1. VN (vanadium nitride) in I4₁md, (110) facet, d_slab = 5.6 Å: MVS work function 3.03 eV [experiment: VN (Fm-3m): work function = 3.56 eV]